Computed values

La2RhSn4 (space group Amm2), (110) surface, 6.5 Å film
functional: r²SCAN+rVV10
surface energy γ: 0.98 J/m^2

(100)-oriented Cd$_{4}$MgS$_{5}$ surface (space group I$\bar{4}$m2, no. 119), 8.2-Å-thick slab
functional: rSCAN
remark: doubtful: it includes the strain energy of another functional's geometry
surface energy γ: 0.49 J/m^2

(100)-oriented Rh$_{3}$MnSc$_{2}$ surface (space group Cmmm, no. 65), 6.5-Å-thick slab
functional: MACE-MPA-0 (machine-learned potential)
surface energy γ: 1.65 J/m^2

(100)-oriented NiCo$_{3}$SiGe surface (space group Pmn2$_{1}$, no. 31), 3.7-Å-thick slab
functional: MACE-MPA-0 (machine-learned potential)
surface energy γ: 1.83 J/m^2